Computed values

P6₃mc phase of ZnO with 2.08% of its zinc atoms replaced by hafnium (8.8×10²⁰ cm⁻³), periodic dopants in the neutral charge state, lattice vectors of the r2SCAN-relaxed undoped host, spin-orbit effects omitted by TASK on r²SCAN geometries (remark: not checked against measurements) => Fermi level above the conduction band edge (undoped host with as many electrons in jellium) 1.419 eV
Ge-site-doped SiGe (F-43m) with 3.7×10²⁰ Sb atoms per cm³ (1.56% of that sublattice), ordered alloy, periodically repeated neutral dopants, lattice constants fixed at the undoped r2SCAN values, no SOC by LAK on r²SCAN geometries (remark: not checked against measurements) => Fermi level above the conduction band edge (undoped host with as many electrons in rigid bands) 0.145 eV, density of states at the Fermi level (undoped host with as many electrons in rigid bands) 3.9e+21 per eV per cm³
3C-SiC:As (F-43m, [As] = 3.0×10²¹ cm⁻³, 6.25% of Si sites), periodic dopants in the neutral charge state, lattice vectors of the r2SCAN-relaxed undoped host, spin-orbit effects omitted by TASK on r²SCAN geometries (remark: not checked against measurements) => Fermi level above the conduction band edge 0.998 eV
P6₃mc phase of GaN with 1.39% of its nitrogen atoms replaced by tellurium (6.1×10²⁰ cm⁻³), periodic dopants in the neutral charge state, lattice vectors of the r2SCAN-relaxed undoped host, spin-orbit effects omitted by TASK on r²SCAN geometries (remark: not checked against measurements) => Fermi level above the conduction band edge (undoped host with as many electrons in rigid bands) 0.943 eV, density of states at the Fermi level (undoped host with as many electrons in rigid bands) 1.3e+21 per eV per cm³
InGaZnO4 (R3m) with Hf on 11.1% of the Zn sites (1.4×10²¹ cm⁻³), crystal with Ga and Zn in separate layers, periodic array of neutral dopants, at the undoped r2SCAN lattice, no spin-orbit coupling by TASK on r²SCAN geometries (remark: not checked against measurements) => Fermi level above the conduction band edge (undoped host with as many electrons in jellium) 1.814 eV
bulk SnO2 (P42/mnm) in which Ta substitutes for 6.25 mol% of the Sn (dopant density 1.7×10²¹ cm⁻³), periodic dopants in the neutral charge state, lattice vectors of the r2SCAN-relaxed undoped host, spin-orbit effects omitted by TASK on r²SCAN geometries (remark: not checked against measurements; the band is ill-defined, so it's taken as rigid; the Fermi level is uncertain; dopant states pin the Fermi level, so the carrier count is an estimate) => Fermi level above the conduction band edge 1.278 eV
P63mc phase of GaN incorporating 2.7×10²¹ Si atoms per cm³ in place of 6.25% of its Ga atoms, periodic dopants in the neutral charge state, lattice vectors of the r2SCAN-relaxed undoped host, spin-orbit effects omitted by LAK on r²SCAN geometries (remark: not checked against measurements) => Fermi level above the conduction band edge (undoped host with as many electrons in rigid bands) 1.853 eV, density of states at the Fermi level (undoped host with as many electrons in rigid bands) 3.6e+21 per eV per cm³
InGaZnO4 (R3m) with Hf on 6.25% of the Zn sites (7.7×10²⁰ cm⁻³), crystal with Ga and Zn in separate layers, periodic array of neutral dopants, at the undoped r2SCAN lattice, no spin-orbit coupling by LAK on r²SCAN geometries (remark: not checked against measurements) => Fermi level above the conduction band edge (undoped host with as many electrons in rigid bands) 1.387 eV, density of states at the Fermi level (undoped host with as many electrons in rigid bands) 2.2e+21 per eV per cm³
antimony-doped 3C-SiC (F-43m) with [Sb_C] = 4.5×10²⁰ cm⁻³ (0.926% of that sublattice), periodic dopants in the neutral charge state, lattice vectors of the r2SCAN-relaxed undoped host, spin-orbit effects omitted by LAK on r²SCAN geometries (remark: not checked against measurements) => Fermi level above the conduction band edge (undoped host with as many electrons in jellium) 0.296 eV
Fd-3m Ge with [Sb_Ge] = 1.4×10²¹ cm⁻³ (3.12% of lattice sites), periodic arrangement of neutral dopant atoms, undoped bulk r2SCAN cell dimensions, without spin-orbit coupling, E_CBM evaluated at L by HSE06 on r²SCAN geometries (remark: not checked against measurements; the sampled k-points may miss some valleys) => Fermi level above the conduction band edge 0.484 eV
C2/m β-Ga2O3 with 4.17% Zr-for-Ga substitution (1.6×10²¹ dopants per cm³), ordered neutral dopants, site CN = 6 (O neighbors), undoped-host lattice (r2SCAN), site sym. m, w/o SOC by LAK on r²SCAN geometries (remark: not checked against measurements) => Fermi level above the conduction band edge (undoped host with as many electrons in jellium) 1.343 eV
In2O3 (Ia-3) with H on 4.17% of the O sites (1.9×10²¹ cm⁻³), periodic array of neutral dopants, at the undoped r2SCAN lattice, no spin-orbit coupling by r2SCAN (remark: not checked against measurements) => Fermi level above the conduction band edge (undoped host with as many electrons in jellium) 1.702 eV
3C-SiC:Te (F-43m, [Te] = 1.5×10²¹ cm⁻³, 3.12% of Si sites), without spin-orbit coupling, r2SCAN cell size and shape kept as before doping, periodically spaced neutral dopants, local point group -43m by HSE06 on r²SCAN geometries (remark: not checked against measurements; another form is close in energy, and other methods may prefer it) => Fermi level above the conduction band edge (undoped host with as many electrons in rigid bands) 0.983 eV, density of states at the Fermi level (undoped host with as many electrons in rigid bands) 5.4e+21 per eV per cm³
As-site-doped InAs (F-43m) with 2.8×10²⁰ Se atoms per cm³ (1.56% of that sublattice), ordered doping with neutral centers, lattice parameters constrained to undoped r2SCAN+rVV10 values, excluding spin-orbit coupling by TASK on r²SCAN geometries (remark: not checked against measurements; the sampled k-points may miss some valleys) => Fermi level above the conduction band edge 1.134 eV
InGaZnO4 (R3m) containing 1.4×10²¹ cm⁻³ of Ge_Ga defects (11.1% of Ga sites), layered Ga/Zn ordering, periodically repeated neutral impurities, r2SCAN lattice of the pure host crystal, spin-orbit coupling not included by HSE06 on r²SCAN geometries (remark: not checked against measurements) => Fermi level above the conduction band edge (undoped host with as many electrons in jellium) 1.374 eV
P-doped Si3Ge (P-4m2) with 4.17% of the Si sites substituted (1.5×10²¹ cm⁻³), ordered alloy, periodic array of neutral dopants, site beside 4 Si, at the undoped r2SCAN lattice, site symmetry -42m, no spin-orbit coupling by LAK on r²SCAN geometries (remark: not checked against measurements; another form is close in energy, and other methods may prefer it; the sampled k-points may miss some valleys) => Fermi level above the conduction band edge 0.458 eV